Simulation summary

Na6RhH8 (Fm-3m) / isotropic Eliashberg theory in r2SCAN / superconducting temperature by isotropic Eliashberg theory 0.0 K
hexagonal HfRuP, spin-orbit: if heavy / Eliashberg theory (on r2SCAN's linear response, with PBEsol's spin-orbit correction) / superconducting temperature by isotropic Eliashberg theory 16.2 K / superconducting temperature by anisotropic Eliashberg theory in r2SCAN, with any correction for spin-orbit coupling 17.6 K / electron-phonon coupling λ 1.51 / logarithmic mean energy of the phonons that couple in r2SCAN, with any correction for spin-orbit coupling 12.8 meV / Sommerfeld coefficient γ in r2SCAN, with any correction for spin-orbit coupling 12.83 mJ/(mol K²) / London penetration depth without defects in r2SCAN, with any correction for spin-orbit coupling 104 nm [measured: superconducting temperature = 13 K (hexagonal Fe2P type)]
hexagonal CoMoTe4 (P63/mmc), spin-orbit: if heavy / Eliashberg theory (on r2SCAN's linear response, with PBEsol's spin-orbit correction) / superconducting temperature by isotropic Eliashberg theory 3.9 K / superconducting temperature by anisotropic Eliashberg theory in r2SCAN, with any correction for spin-orbit coupling 3.8 K / electron-phonon coupling λ 0.85 / logarithmic mean energy of the phonons that couple in r2SCAN, with any correction for spin-orbit coupling 8.3 meV / Sommerfeld coefficient γ in r2SCAN, with any correction for spin-orbit coupling 8.09 mJ/(mol K²) / London penetration depth without defects in r2SCAN, with any correction for spin-orbit coupling 126 nm
cubic HfZr3N4 (Pm-3m) / isotropic Eliashberg theory in r2SCAN / superconducting temperature by isotropic Eliashberg theory 13.1 K
tetragonal In11S16 (P-4m2) / isotropic Eliashberg theory in r2SCAN / superconducting temperature by isotropic Eliashberg theory 1.1 K
InPb2 (P-3m1), spin-orbit: if heavy / Eliashberg theory (on r2SCAN's linear response, with PBEsol's spin-orbit correction) / superconducting temperature by isotropic Eliashberg theory 8.1 K / superconducting temperature by anisotropic Eliashberg theory in r2SCAN, with any correction for spin-orbit coupling 8.2 K / electron-phonon coupling λ 2.46 / logarithmic mean energy of the phonons that couple in r2SCAN, with any correction for spin-orbit coupling 3.7 meV / Sommerfeld coefficient γ in r2SCAN, with any correction for spin-orbit coupling 12.64 mJ/(mol K²) / London penetration depth without defects in r2SCAN, with any correction for spin-orbit coupling 49 nm
In3S4 (Fd-3m), spin-orbit: if heavy / isotropic Eliashberg theory in r2SCAN / superconducting temperature by isotropic Eliashberg theory 12.4 K
Ge2Mo2N5 (P63/mmc) / isotropic Eliashberg theory in r2SCAN / superconducting temperature by isotropic Eliashberg theory 0.4 K
TlBi (P21/m), spin-orbit: if heavy / Eliashberg theory (on r2SCAN's linear response, with PBEsol's spin-orbit correction) / superconducting temperature by isotropic Eliashberg theory 5.3 K / superconducting temperature by anisotropic Eliashberg theory in r2SCAN, with any correction for spin-orbit coupling 5.5 K / electron-phonon coupling λ 1.94 / logarithmic mean energy of the phonons that couple in r2SCAN, with any correction for spin-orbit coupling 3.1 meV / Sommerfeld coefficient γ in r2SCAN, with any correction for spin-orbit coupling 5.73 mJ/(mol K²) / London penetration depth without defects in r2SCAN, with any correction for spin-orbit coupling 90 nm
Sc4RhPt3 (Im-3m), spin-orbit: if heavy / Eliashberg theory (on r2SCAN's linear response, with PBEsol's spin-orbit correction) / superconducting temperature by isotropic Eliashberg theory 0.3 K / superconducting temperature by anisotropic Eliashberg theory in r2SCAN, with any correction for spin-orbit coupling 0.4 K / electron-phonon coupling λ 0.44 / logarithmic mean energy of the phonons that couple in r2SCAN, with any correction for spin-orbit coupling 7.4 meV / Sommerfeld coefficient γ in r2SCAN, with any correction for spin-orbit coupling 14.51 mJ/(mol K²) / London penetration depth without defects in r2SCAN, with any correction for spin-orbit coupling 38 nm
rhombohedral Cu4Ga3Ge (R3) / isotropic Eliashberg theory in r2SCAN / superconducting temperature by isotropic Eliashberg theory 2.8 K
hexagonal Ti4SiN3 (P63/mmc) / isotropic Eliashberg theory in PBEsol / superconducting temperature by isotropic Eliashberg theory 3.6 K
monoclinic TbScSe2 (C2/m) / isotropic Eliashberg theory in r2SCAN / superconducting temperature by isotropic Eliashberg theory 7.9 K
tetragonal Zr3O4 (P-4m2) / isotropic Eliashberg theory in r2SCAN / superconducting temperature by isotropic Eliashberg theory 1.3 K
orthorhombic Ca2ScO3 (Immm) / isotropic Eliashberg theory in r2SCAN / superconducting temperature by isotropic Eliashberg theory 0.2 K
trigonal Ba7O6 (P-3m1), spin-orbit: if heavy / isotropic Eliashberg theory in r2SCAN / superconducting temperature by isotropic Eliashberg theory 0.0 K
Li2Pd2H3 (Cmmm) / isotropic Eliashberg theory in PBEsol / superconducting temperature by isotropic Eliashberg theory 1.5 K
hexagonal BaCaHg4 (P6/mmm), spin-orbit: if heavy / Eliashberg theory (on r2SCAN's linear response, with PBEsol's spin-orbit correction) / superconducting temperature by isotropic Eliashberg theory 1.3 K / superconducting temperature by anisotropic Eliashberg theory in r2SCAN, with any correction for spin-orbit coupling 1.9 K / electron-phonon coupling λ 0.65 / logarithmic mean energy of the phonons that couple in r2SCAN, with any correction for spin-orbit coupling 5.8 meV / Sommerfeld coefficient γ in r2SCAN, with any correction for spin-orbit coupling 15.81 mJ/(mol K²) / London penetration depth without defects in r2SCAN, with any correction for spin-orbit coupling 82 nm
hexagonal SrTh3Si8 (P6/mmm), spin-orbit: if heavy / Eliashberg theory (on r2SCAN's linear response, with PBEsol's spin-orbit correction) / superconducting temperature by isotropic Eliashberg theory 2.9 K / superconducting temperature by anisotropic Eliashberg theory in r2SCAN, with any correction for spin-orbit coupling 3.0 K / electron-phonon coupling λ 0.60 / logarithmic mean energy of the phonons that couple in r2SCAN, with any correction for spin-orbit coupling 18.9 meV / Sommerfeld coefficient γ in r2SCAN, with any correction for spin-orbit coupling 21.71 mJ/(mol K²) / London penetration depth without defects in r2SCAN, with any correction for spin-orbit coupling 54 nm
rhombohedral HfTi2Nb4Mo (R-3m), spin-orbit: if heavy / Eliashberg theory (on r2SCAN's linear response, with PBEsol's spin-orbit correction) / superconducting temperature by isotropic Eliashberg theory 15.8 K / superconducting temperature by anisotropic Eliashberg theory in r2SCAN, with any correction for spin-orbit coupling 16.4 K / electron-phonon coupling λ 1.27 / logarithmic mean energy of the phonons that couple in r2SCAN, with any correction for spin-orbit coupling 15.3 meV / Sommerfeld coefficient γ in r2SCAN, with any correction for spin-orbit coupling 60.58 mJ/(mol K²) / London penetration depth without defects in r2SCAN, with any correction for spin-orbit coupling 72 nm
orthorhombic LiSc2O3 (Immm), spin-orbit: if heavy / isotropic Eliashberg theory in r2SCAN / superconducting temperature by isotropic Eliashberg theory 1.0 K
rhombohedral Ti3Nb2CN4 (R-3m) / isotropic Eliashberg theory in r2SCAN / superconducting temperature by isotropic Eliashberg theory 18.8 K
tetragonal NiAl8Ge (P4/mmm), spin-orbit: if heavy / isotropic Eliashberg theory in r2SCAN / superconducting temperature by isotropic Eliashberg theory 1.2 K
B1 InSe / isotropic Eliashberg theory in PBEsol / superconducting temperature by isotropic Eliashberg theory 7.3 K
hexagonal Nb3VB8 (P6/mmm), spin-orbit: if heavy / isotropic Eliashberg theory in r2SCAN / superconducting temperature by isotropic Eliashberg theory 9.1 K
hexagonal NaNb2CO2 (P63/mmc), spin-orbit: if heavy / isotropic Eliashberg theory in r2SCAN / superconducting temperature by isotropic Eliashberg theory 7.2 K
tetragonal Mn3BeSi4 (P4/mmm) / isotropic Eliashberg theory in PBEsol / superconducting temperature by isotropic Eliashberg theory 0.1 K
tetragonal La2YMg2 (I4/mmm) / isotropic Eliashberg theory in PBEsol / superconducting temperature by isotropic Eliashberg theory 3.0 K
orthorhombic V2Cr2SiB6 (Cmmm) / isotropic Eliashberg theory in PBEsol / superconducting temperature by isotropic Eliashberg theory 0.0 K
ZnAl6Si2 (C2/m), spin-orbit: if heavy / isotropic Eliashberg theory in r2SCAN / superconducting temperature by isotropic Eliashberg theory 6.0 K
Zr6TaN8 (Fm-3m) / isotropic Eliashberg theory in r2SCAN / superconducting temperature by isotropic Eliashberg theory 9.1 K
orthorhombic V3B8 (Fmmm), spin-orbit: if heavy / isotropic Eliashberg theory in r2SCAN / superconducting temperature by isotropic Eliashberg theory 0.2 K